[transition-state theory on r²SCAN+rVV10 (no better than guessing on published processes)] clean W(110) vs. a-Si3N4, σ(NH2) = 4.3 nm⁻², σ(NH) = 4.3 nm⁻², initial uptake of MoOF4 after the inhibitor aniline (100 Pa; a full layer wherever it stays), partial pressure of the precursor: 10 Pa (remark: this method missed its lab check on sticking probabilities; first steps on ideal surfaces, not a film's selectivity; one patch of a glass that a learned potential made; the slab has a lower form; this approach missed its lab check on selectivity; uptake on W(110) may be too high): log10 uptake rate on W(110) minus log10 uptake rate on Si3N4 at 250 °C = 0.0, log10 uptake rate on W(110) minus log10 uptake rate on Si3N4 at 400 °C = 0.0, log10 uptake rate on W(110) minus log10 uptake rate on Si3N4 at 550 °C = 0.1
[HSE06-D3(BJ)//r²SCAN+rVV10] a-TiO2 with an OH site density of 4.1 sites/nm², MoO2Cl2 adsorbed on a full inhibitor layer of (dimethylamino)trimethylsilane (bound by SiMe3(NMe2) + H* → SiC3H9* + C2H7N; 3.4 per nm²), less one molecule per cell,, simulation cell cross-section 1.46 nm² (remark: not checked against measurements; one patch of a glass that a learned potential made): E_ads of the molecule (negative = bound) = -0.96 eV
[HSE06 (relaxed in HSE06)] O-site N in amorphous In-Zn mixed oxide ([In]:[Zn] = 5:1), threefold O site in the pristine host with Zn at 1.90 Å and In at 2.09 and 2.22 Å, E_F = E_C, ½N2 and ½O2 as references (remark: a learned potential made the glass; not checked against measurements, and a related check on crystals missed; one site in one model): E_form, charge state +1 = 4.35 eV, E_form, charge state 0 = 4.49 eV, E_form, charge state -1 = 4.81 eV
[ωB97M-V//ωB97X-D3(BJ)] gas-phase ion-pair formation e⁻ + GeMe3(OSiMe3) → GeMe2(OSiMe3)⁺ + CH3⁻ + e⁻ (remark: not checked against measurements): E_th (thermochemical, 0 K) = 9.55 eV
[PBEsol on HSE06 geometries] ordered Hf0.5Zr0.5O2 (space group Pc, no. 7), Cu_Hf center, polar orthorhombic phase, Hf and Zr in alternate (001) planes, charge -1, spin 1, about C1 symmetry, nucleus: Cu with 5 O at 1.93 to 2.09 Å, part of the defect and with the most spin (remark: transition-metal guests' couplings missed their lab check; much of the isotropic part may be the PAW potential's error; the orbital term is left out, and may be large): isotropic ⁶³Cu HFCC = -165 MHz
[LAK on r²SCAN geometries] amorphous ternary oxide containing gallium and zinc in a mole ratio of 1 to 2, Ga atom (bonded to 4 O at 1.82 to 1.90 Å), quenched, defect-free, sample ID 1 (remark: such values missed their lab check; a learned potential made the glass): ⁷¹Ga quadrupole coupling C_Q (eQV_zz/h) = -10.2 MHz
[LAK on r²SCAN geometries] non-crystalline In–Ga–Zn oxide with [In]:[Ga]:[Zn] = 3:2:1, O atom (of a hydroxyl; neighbours In at 2.09 Å (which has 5 O), In at 2.19 Å (6 O); H at 0.985 Å; 0.98 Å from the defect) at interstitial H (charge +1; as a hydroxyl; nearest metals In at 2.5 Å, In at 2.7 Å, In at 2.7 Å, In at 2.9 Å and Ga at 2.9 Å) (remark: such values missed their lab check; a learned potential made the glass; the sign means little, as η is near 1): ¹⁷O quadrupole coupling constant (C_Q) = 5.22 MHz, quadrupolar asymmetry parameter η_Q = 0.99
[ωB97M-V/SMD//B3LYP-D4] the aqueous cleavage of the Si-Sb bond of SiH2(OH)-SbH2 (a cluster model of antimony-doped silicon) by HF2⁻, 3 further explicit waters, etchant at 1 mol/L, associative path (remark: this method missed its lab check; the vibrations don't confirm a saddle): effective activation Gibbs energy at 25 °C (maximum rise above the lowest preceding minimum, reactants included) = 47.9 kJ/mol, log10(k_Eyring/s⁻¹) per bond at 25 °C with 1 mol/L etchant = 4.4, decimal logarithm of the second-order Eyring rate coefficient per bond in dm³ mol⁻¹ s⁻¹ at 25 °C and infinite dilution = 4.4